crystal; space group; case; method; remark; principal ¹³⁹La hyperfine coupling of smallest magnitude [MHz]; intermediate-magnitude principal value of the ¹³⁹La hyperfine tensor [MHz]; largest-magnitude principal value of the HFC tensor A(¹³⁹La) [MHz]
hexagonal La2O3; P-3m1; interstitial H next to interstitial H, charge -1, spin 1/2, about C2 symmetry, nucleus: La with 7 O at 2.35 to 2.76 Å, 4.81 Å from the atom with the most spin, mean of 2 alike; hybrid DFT (HSE06); "this charge is never the stable one; the isotropic part lacks core polarization"; 17.9; 18.0; 28.0